First-principles data

Formula & Case & Theory & Remark & Energetically favored charge state with the Fermi level at the top of the valence band of amorphous In3GaZn2O8 [e] & Stable defect charge for the Fermi level at the bottom of the conduction band of amorphous In3GaZn2O8 [e] \\
\hline
O vacancy with added S near the amorphous HfO2/amorphous In3GaZn2O8 interface & 0.1 Å into the amorphous HfO2 from interface 1 & HISS & one site in one model; shallow levels aren't counted; includes a wider rearrangement of the stack & 4 & 0.00 \\
an O vacancy with added N near the interface of amorphous Al2O3 on amorphous In3GaZn2O8 & 0.4 Å into the amorphous In3GaZn2O8 from interface 1 & DFT-HSE06 & one site in one model; shallow levels aren't counted; the passivant doesn't stay bonded at the defect & 2 & 0.00 \\